Task: estimate the PBE+U result for a two-dimensional (2D) nanosheet of cobalt bromide.
Answer: magnetic moment 1.00 μ_B/atom

Q: What does PBE+U give for HgV₂O₄ [I4₁/a]?
A: The magnetic moment is 0.57 μ_B/atom.

Q: What does DFT (r2SCAN) give for Li3V3TiO8 [P21/c]?
A: The magnetic moment is 0.00 μ_B/atom.

Q: What does DFT (PBE) give for LuCr6Ga6 [P6/mmm]?
A: The magnetic moment is 0.00 μ_B/atom.

Q: What does DFT (PBE) give for HfNbTi₂O₈ [Pmmm] (under biaxial strain of +2% in the (100) plane)?
A: The magnetic moment is 0.03 μ_B/atom.

Task: estimate the DFT (PBEsol) result for Ta₂CrC₃ [Immm].
Answer: magnetic moment 0.34 μ_B/atom

Q: What does SCAN give for WTi₂VO₈ [Pmmm]?
A: The magnetic moment is 0.19 μ_B/atom.

Task: estimate the DFT (LDA) result for NiGa2S4 [C2/m] (+0.5% uniaxial strain along [010]).
Answer: magnetic moment 0.00 μ_B/atom

Task: estimate the DFT (r2SCAN) result for Cs₂Co₃TiF₁₂ [C2/m].
Answer: magnetic moment 0.16 μ_B/atom

Task: estimate the DFT (PBE) result for SrLaFe₂O₆ [P4/mmm] (FM state).
Answer: magnetic moment 0.67 μ_B/atom

Task: estimate the DFT (PBE) result for Fe₂Co₂N [P4/mmm] (under biaxial strain of -2.4% in the (001) plane).
Answer: magnetic moment 1.52 μ_B/atom

Task: estimate the hybrid DFT (HSE06) result for a two-dimensional (2D) nanosheet of chromium trichloride (+1.5% in-plane biaxial strain).
Answer: magnetic moment 0.75 μ_B/atom

Q: What does rev-vdW-DF2 give for CuFeSeTe [Pmm2]?
A: The magnetic moment is 0.73 μ_B/atom.

Q: What does hybrid DFT (HSE06) give for a two-dimensional (2D) nanosheet of cobalt iodide (lattice parameters set to FeI₂ values) (remark: doubtful: the run may have ended in a false, metastable or unconverged electronic or spin state)?
A: The magnetic moment is 0.33 μ_B/atom.

Q: What does DFT (PBEsol) give for Pb2Ir2O5 [P4/mmm]?
A: The magnetic moment is 0.19 μ_B/atom.

Task: estimate the DFT (PBEsol) result for TiTaO₄ [Cmmm] (+1% (100) biaxial strain, out-of-plane dimension fixed).
Answer: magnetic moment 0.11 μ_B/atom

Q: What does PBE0 give for rutile ferrous fluoride [P4₂/mnm]?
A: The magnetic moment is 0.00 μ_B/atom.
Experiment gives FeF2 (amorphous) a saturation moment per atom of 1.3 μB (film, approximate; saturated at high field, below 21 K, magnetization).

Task: estimate the rev-vdW-DF2 result for chromium antimony trisulfide [P3m1].
Answer: magnetic moment 0.60 μ_B/atom

Q: What does DFT (PBEsol) give for CoZnTe2 [P3m1] (+1.5% biaxial strain in the (11-20) plane)?
A: The magnetic moment is 0.52 μ_B/atom.

Task: estimate the revPBE result for LiMnNbO₄ [Imma] (remark: not the ground state).
Answer: magnetic moment 0.71 μ_B/atom

Task: estimate the DFT (PBE) result for MgCoO2 [Pmmm].
Answer: magnetic moment 0.00 μ_B/atom

Q: What does LAK give for PrTiO₂S [P4/mmm] (remark: not the ground state)?
A: The magnetic moment is 0.50 μ_B/atom.

Task: estimate the AM05 result for FePd₃ [Pm-3m] (lattice parameters set to FeCo₃ values).
Answer: magnetic moment 0.94 μ_B/atom
Measurements on unstrained FePd3 (phase not stated) find a saturation moment per atom of 1.09 μB (atomically ordered, extrapolated to 0 K and infinite field, magnetic induction).

Q: What does WC+SOC give for nickel [Fm-3m]?
A: The magnetic moment is 0.63 μ_B/atom.
As measured, Ni (Fm-3m) has a saturation moment per atom of 0.6 μB (fcc).

Task: estimate the DFT (LDA) result for manganese aluminum boride MAB phase (+1% [100] uniaxial strain).
Answer: magnetic moment 0.12 μ_B/atom

Q: What does DFT (PBEsol) give for CuV₂S₄ [Fd-3m] (-3% (110) biaxial strain, out-of-plane dimension fixed) (remark: doubtful)?
A: The magnetic moment is 0.02 μ_B/atom.

Task: estimate the DFT (PBE) result for PdNi [Fd-3m].
Answer: magnetic moment 0.53 μ_B/atom

Q: What does WC give for chromium arsenide [P6₃/mmc]?
A: The magnetic moment is 1.23 μ_B/atom.
Experimentally, CrAs (zincblende, F-43m) has a saturation moment per atom of 1.5 μB (film, 300 K, epitaxial on GaAs(001), field in plane, SQUID magnetometry).

Task: estimate the DFT (PBEsol) result for Heusler MnRu₂Si [Fm-3m] (under biaxial strain of +1.5% in the (001) plane).
Answer: magnetic moment 0.75 μ_B/atom

Q: What does rev-vdW-DF2 give for Cr2OSeCl2 [Pmm2]?
A: The magnetic moment is 1.00 μ_B/atom.

Task: estimate the DFT (PBE) result for MnCo₄Ni₃ [P-4m2] (-2% [001] uniaxial strain).
Answer: magnetic moment 1.48 μ_B/atom

Q: What does PBE+U give for Eu₂Mn₉Ru₃As₇ [P-6]?
A: The magnetic moment is 0.17 μ_B/atom.